DFT results

Calculations on Ga₄Co (1 1 0) in Im3̄m (terminated by a half layer of Ga over CoGa₂) with DFT-r2SCAN yield a direction-averaged surface stress (tensile positive) of 1.0 N/m.

With DFT-r2SCAN, we obtain for Rh₂BaB₂ (1 0 1) in I4/mmm (terminated by a half layer of Ba over Rh) a direction-averaged surface stress (tensile positive) of 0.6 N/m.

Calculations on PdAsSe (1 1 0) in P2₁3 (terminated by Se over Pd₂AsSe) with DFT-r2SCAN yield a direction-averaged surface stress (tensile positive) of 0.9 N/m.

With DFT-r2SCAN, we obtain for Zr₅Sb₃S (101̄0) in P6₃/mcm (terminated by Sb over Zr) a direction-averaged surface stress (tensile positive) of 3.1 N/m.

With DFT-r2SCAN, we obtain for Sn₃AuSr₃ (2 0 1̄) in C2/m (terminated by Sr over Sr₂Sn) a direction-averaged surface stress (tensile positive) of 0.7 N/m.

Calculations on InCu₃BaS₄ (1 0 0) in Ama2 (terminated by a half layer of Ba over S) with DFT-r2SCAN yield a direction-averaged surface stress (tensile positive) of 0.6 N/m.

With DFT-r2SCAN, we obtain for InNbRu₂ (1 1 0) in Fm3̄m (terminated by InNbRu2 over InNbRu2) a direction-averaged surface stress (tensile positive) of 3.6 N/m.

Calculations on the (110) surface of Mg2TiIr5B2 in P4/mbm (ending in half a plane of Ti over MgIr2) with DFT-r2SCAN yield a direction-averaged surface stress (tensile positive) of 3.9 N/m.

With DFT-r2SCAN, we obtain for SbO₅S (0 1 0) in P1̄ (terminated by O over S and O) a direction-averaged surface stress (tensile positive) of 0.9 N/m.

With DFT-r2SCAN, we obtain for the (010) surface of La3Ni3Zn in Cmcm (ending in 2 La over Ni) a direction-averaged surface stress (tensile positive) of 2.2 N/m.

With DFT-r2SCAN, we obtain for Ga₄V₂Zr (1 0 1) in I4/mmm (terminated by 2 Ga over V) a direction-averaged surface stress (tensile positive) of 1.9 N/m.

Calculations on C₅H₅CoN₅O₃ (1 0 0) in P1̄ (terminated by a half layer of H over a half layer of N, C, H, C, a half layer of C, H, C, N, O, C, a half layer of N, a half layer of H and N) with r2SCAN+rVV10 yield a direction-averaged surface stress (tensile positive) of 0.2 N/m.

Calculations on the (100) surface of Zr3IrS in Cmcm (ending in Zr3IrS over Zr3IrS) with DFT-r2SCAN yield a direction-averaged surface stress (tensile positive) of 1.6 N/m.

With DFT-r2SCAN, we obtain for InCuNiTi (1 0 0) in F4̄3m (terminated by a half layer of NiCu over TiIn) a direction-averaged surface stress (tensile positive) of 1.9 N/m.

With DFT-r2SCAN, we obtain for the (110) surface of SmAu2In in Fm-3m (ending in SmAu2In over SmAu2In) a direction-averaged surface stress (tensile positive) of 1.8 N/m.

Calculations on MnBaSb₂ (1 0 1) in I4/mmm (terminated by a half layer of Sb over Sb and Mn) with r2SCAN+rVV10 yield a direction-averaged surface stress (tensile positive) of 0.2 N/m.

With DFT-r2SCAN, we obtain for In₆SbO₁₂ (0001) in R3̄ (terminated by 3 O over 3 O and 3 In) a direction-averaged surface stress (tensile positive) of 3.0 N/m.

Calculations on Au₂YSi₂ (1 0 1) in I4/mmm (terminated by a half layer of Y over Au) with DFT-r2SCAN yield a direction-averaged surface stress (tensile positive) of 0.6 N/m.

With DFT-r2SCAN, we obtain for MgZn2-type Os₂Dy (0001) (terminated by a half layer of Os over Dy) a direction-averaged surface stress (tensile positive) of 0.3 N/m.

Calculations on the (101̄0) surface of beryllium (Be) in P6₃/mmc (terminated by Be over Be) with DFT-r2SCAN yield a direction-averaged surface stress (tensile positive) of 0.1 N/m.

With DFT-r2SCAN, we obtain for the (001) surface of FeZn13 in C2/m (ending in half a plane of Zn over Zn and 2 Zn) a direction-averaged surface stress (tensile positive) of 0.8 N/m.

Calculations on the (1 0 0) surface of lanthanum monosilicide (LaSi) in Cmcm (terminated by LaSi over LaSi) with DFT-r2SCAN yield a direction-averaged surface stress (tensile positive) of 0.6 N/m.

With DFT-r2SCAN, we obtain for Al₅Rh₂ (101̄1) in P6₃/mmc (terminated by a half layer of Al over Al and 2 Rh) a direction-averaged surface stress (tensile positive) of 1.4 N/m.

Calculations on Y₂CS (101̄4) in R3̄m (terminated by Y over CS) with DFT-r2SCAN yield a direction-averaged surface stress (tensile positive) of 1.8 N/m.

With DFT-r2SCAN, we obtain for A15 IrCr₃ (1 1 1) (terminated by a half layer of Ir over 3 Cr) a direction-averaged surface stress (tensile positive) of 0.0 N/m.

With DFT-r2SCAN, we obtain for Y₅Si₄ (0 0 1) in Pnma (terminated by 4 Y over Si) a direction-averaged surface stress (tensile positive) of 1.3 N/m.

Calculations on W₅Nb (0 1 0) in Cmmm (terminated by a half layer of NbW over 2 W) with DFT-r2SCAN yield a direction-averaged surface stress (tensile positive) of 2.5 N/m.

Calculations on GaZnAgS₃ (0 1 0) in Cm (terminated by GaZnAgS3 over GaZnAgS3) with DFT-r2SCAN yield a direction-averaged surface stress (tensile positive) of 0.6 N/m.

With DFT-r2SCAN, we obtain for Co₂MgB₂ (1 0 3) in I4/mmm (terminated by Co over B) a direction-averaged surface stress (tensile positive) of 1.1 N/m.

With r2SCAN+rVV10, we obtain for InSb₃S₆ (0 0 1) in P2₁/m (terminated by S over Sb and S) a direction-averaged surface stress (tensile positive) of -0.1 N/m.

Calculations on the (110) surface of Pt3Al in Pm-3m (ending in half a plane of PtAl over 2 Pt) with DFT-r2SCAN yield a direction-averaged surface stress (tensile positive) of 1.9 N/m.

Calculations on the (010) surface of Zn2GeAs3 in Cc (ending in half a plane of Zn2As2 over ZnGeAs2) with DFT-r2SCAN yield a direction-averaged surface stress (tensile positive) of 0.1 N/m.